Crystal, Space group, Case, Functional, Remark, Result, experiment
ZrWC2, P-6m2, "biaxially strained by +2% in the (0001) plane, cell otherwise fixed", PET-OMat-S (machine-learned potential), without LO-TO splitting, highest-frequency Γ mode without LO–TO splitting 644 cm^-1, -
ZrWN2, R-3m, using the ZrTiN2 cell parameters, revPBE, -, calculated electronic band gap 0.00 eV, -
CdO, P42/mnm, -, GLLB-SC, -, directionally averaged hole effective mass (harmonic mean) 0.376 mₑ, -
HfZrGe2O8, P-4m2, using the HfZrTi2O8 cell parameters, PBEsol, -, static dielectric constant ε0 15.4, -
PbSrHf2O6, P4/mmm, at 12 GPa, HSE06, -, calculated electronic band gap 4.80 eV, -
O3-type NaCoO2, -, +3% uniaxial strain parallel to [1-100], HSE06, -, calculated electronic band gap 3.88 eV, -
CsSrCl3, P1, -, PET-OMat-S (machine-learned potential), doubtful, atomic volume 37.6 A^3/atom, -
PdNi6AuIn4, Pmm2, +1.6% biaxial strain in the (001) plane, PBE, -, atomic volume 17.3 A^3/atom, -
Cu2SeCl2, Pmmm, -, LDA, without LO-TO splitting, highest-frequency Γ mode without LO–TO splitting 324 cm^-1, -
Cu2SSe, P3m1, +0.75% biaxial strain in the (0001) plane, vdW-DF2, -, density of states within about 0.4 eV of the Fermi energy 0.311 states/eV per atom, -
WCSe, -, "2D sheet, +0.75% equibiaxial in-plane strain", PBEsol, -, average nearest-neighbor distance 2.025 angstrom; geometric thickness (center to center of the outermost atoms) 4.000 angstrom; shortest C–neighbor distance in the first coordination shell 2.014 angstrom; longest C bond length in the first coordination shell 2.097 angstrom, -
Hg3Bi2S2Cl8, C2/m, -3% biaxial strain in the (001) plane, MACE-MPA-0+D3(BJ) (machine-learned potential), -, elastic strain energy 8.029 meV atom⁻¹; average in-plane stress (tensile positive) -1.673 GPa, -
fluorite ZrO2, -, at 9 GPa, r2SCAN+rVV10, -, electron effective mass m* 0.80 mₑ, -
Ge2N2O, Cmc21, (001) in-plane biaxial strain of +1.5%, PBE+D3, -, electron effective mass m* 0.30 mₑ, -
SnBiSbSe4, R3m, -, r2SCAN+SOC, -, density of states within about 0.2 eV of the Fermi energy 0.362 states/eV per atom, -
ZrNbSi2O8, P1, -, PBE, -, density ρ 2.195 g/cm³; average nearest-neighbor distance 1.700 angstrom; unit-cell parameter a 5.844 angstrom; b lattice parameter 5.844 angstrom; c lattice constant 9.411 angstrom; mean bond length between the Nb site and its 4 nearest neighbours 1.911 angstrom, -
Na2TeO3, Pma2, +0.75% uniaxial strain parallel to [100], HSE06@PBE, -, calculated min. direct gap 4.418 eV, -
HfPbSi2O8, Pmmm, at 7.5 GPa, PBE, -, unit-cell parameter a 2.997 angstrom; b lattice parameter 6.463 angstrom; c lattice constant 6.585 angstrom; density ρ 7.418 g/cm³; average nearest-neighbor distance 1.889 angstrom; mean bond length between the Hf site and its 6 nearest neighbours 2.011 angstrom, -
PbSb2O6, P-31m, (10-10) in-plane biaxial strain of +2.4%, r2SCAN, -, electron effective mass m* 0.40 mₑ, -
YScBN3, P3m1, -, r2SCAN, -, electron effective mass m* 0.33 mₑ, -
TaMoCo4Ni2, Amm2, -, EAM (force field), -, wavenumber of the lowest-lying optical phonon at the Brillouin zone centre (negative if imaginary) 60.91 cm^-1, -
1T-NiTe2, -, -, PBE, doubtful: it includes the strain energy of another functional's geometry, energy relative to the Pa-3 phase -53.90 meV atom⁻¹, -
rock-salt MgS, Fm-3m, (111) in-plane biaxial strain of +0.75%, PBEsol, -, average electronic part of the relative permittivity 5.480; mean long-wavelength refractive index 2.341; Δn (ne − no) -0.004, "unstrained MgS (Fm-3m): refractive index = 2.271 (at 589 nm, 298 K); unstrained MgS (rock-salt, Fm-3m): electronic permittivity = 5.11"
MnZnTiO4, Imma, -, PBE, -, magnetic moment per atom 0.70 μB/atom, -
ScCuCr2S4, P4/mmm, at 2.5 GPa, MACE-MPA-0 (machine-learned potential), -, atomic volume 16.3 A^3/atom, -
HfZr2TiO8, Pm, +1.2% uniaxial strain parallel to [100], PBE+U, -, electron effective mass m* 1.13 mₑ, -
PbCdS2, Cm, at 1 GPa, LDA, -, calculated electronic band gap 0.00 eV, -
CdMnSSe, R3m, -, PBE+rVV10L, -, magnetic moment per atom 0.00 μB/atom, -
Sc2InAlN4, Cm, at 2.5 GPa, PBE, -, static dielectric constant ε0 44.2, -
Co8GeSi3, Imm2, at 4 GPa, PBEsol, -, unit-cell parameter a 3.855 angstrom; b lattice parameter 9.649 angstrom; c lattice constant 6.676 angstrom; density ρ 8.403 g/cm³; average nearest-neighbor distance 2.277 angstrom; first-shell ⟨d⟩ at the Co site 2.476 angstrom, -
MgZnCl4, C2/m, (100) in-plane biaxial strain of -0.8%, MACE-MPA-0+D3(BJ) (machine-learned potential), -, elastic strain energy 0.861 meV atom⁻¹; average in-plane stress (tensile positive) -0.802 GPa, -
SrCo2Al9, P6/mmm, -, PBE, -, unit-cell parameter a 7.905 angstrom; c lattice constant 3.911 angstrom, "a = 7.91, c = 3.96 Å (single crystal, X-ray diffraction)"